Simulation summary

## gaseous CF3SH, name: trifluoromethanethiol
PBE0-D3(BJ)//ωB97X-D3(BJ) results
remark: not checked against measurements
adiabatic electron affinity (the anion is in loosely held pieces): 0.90 eV
anion vertical detachment energy (the anion is in loosely held pieces): 2.78 eV

## gaseous MoOCl2(py), name: dichlorooxo(pyridine)molybdenum
ωB97M-V//ωB97X-D3(BJ) results
remark: not checked against measurements; a ground state's spin is unsure; spin-contaminated
adiabatic electron affinity: 1.49 eV

## gaseous Ni(CO)3(thf), name: tricarbonyl(tetrahydrofuran)nickel
B2GP-PLYP-D3(BJ)//ωB97X-D3(BJ) results
remark: not checked against measurements; spin-contaminated
adiabatic electron affinity (the anion is in loosely held pieces): 0.41 eV
anion vertical detachment energy (the anion is in loosely held pieces): 1.17 eV

## gaseous GaMe2(OH), name: hydroxodimethylgallium
PBE0-D3(BJ)//ωB97X-D3(BJ) results
remark: not checked against measurements; the ion is at best metastable
adiabatic electron affinity: -0.05 eV
anion vertical detachment energy: 0.80 eV

## gaseous SiH3I, name: iodosilane
ωB97M-V//ωB97X-D3(BJ) results
remark: not checked against measurements
adiabatic electron affinity: 0.33 eV
anion vertical detachment energy: 2.00 eV

## gaseous C6F5, name: pentafluorophenyl radical
B2GP-PLYP-D3(BJ)//ωB97X-D3(BJ) results
adiabatic electron affinity: 3.21 eV

## gaseous Fe(CO)3, name: tricarbonyliron
r2SCAN-D4//ωB97X-D3(BJ) results
remark: not checked against measurements; a ground state's spin is unsure
adiabatic electron affinity: 1.91 eV
anion vertical detachment energy: 2.45 eV

## gaseous HSCH
ωB97M-V//ωB97X-D3(BJ) results
remark: not checked against measurements
adiabatic electron affinity: 0.36 eV

## gaseous GaMe(NMe2)2, name: bis(dimethylamido)(methyl)gallium
B2GP-PLYP-D3(BJ)//ωB97X-D3(BJ) results
remark: not checked against measurements; the ion is at best metastable
adiabatic electron affinity: -0.14 eV
anion vertical detachment energy: 0.71 eV

## gaseous La(SH)2, name: bis(sulfanyl)lanthanum
PBE0-D3(BJ)//ωB97X-D3(BJ) results
remark: not checked against measurements; a ground state's spin is unsure
adiabatic electron affinity: 1.13 eV
anion vertical detachment energy: 1.22 eV

## gaseous WClBr, name: bromochlorotungsten
CCSD(T)//ωB97X-D3(BJ) results
remark: not checked against measurements; a ground state's spin is unsure; the ion may have a lower form
adiabatic electron affinity: 1.97 eV
anion vertical detachment energy: 2.18 eV

## gaseous TiF3(NH3), name: amminetrifluorotitanium
CCSD(T)//ωB97X-D3(BJ) results
remark: not checked against measurements; a ground state's spin is unsure
adiabatic electron affinity (the anion is in loosely held pieces): 0.14 eV
anion vertical detachment energy (the anion is in loosely held pieces): 1.45 eV

## gaseous GaMe2(NCMe), name: (acetonitrile)dimethylgallium
ωB97M-V//ωB97X-D3(BJ) results
remark: not checked against measurements
adiabatic electron affinity (the anion is in loosely held pieces): 1.09 eV

## gaseous SiCl(OMe)3, name: chlorotrimethoxysilane
r2SCAN-D4//ωB97X-D3(BJ) results
remark: not checked against measurements; the ion is at best metastable
adiabatic electron affinity: -0.56 eV
anion vertical detachment energy: 2.07 eV

## gaseous Rh(MeCp)(C4H6), name: (butadiene)(methylcyclopentadienyl)rhodium
PBE0-D3(BJ)//ωB97X-D3(BJ) results
remark: not checked against measurements; the ion is at best metastable
adiabatic electron affinity (the anion is rearranged): -0.32 eV
anion vertical detachment energy (the anion is rearranged): 1.48 eV

## gaseous BN, name: boron mononitride
PBE0-D3(BJ)//ωB97X-D3(BJ) results
remark: this method's mean absolute error is over its lab check's limit
adiabatic electron affinity: 2.91 eV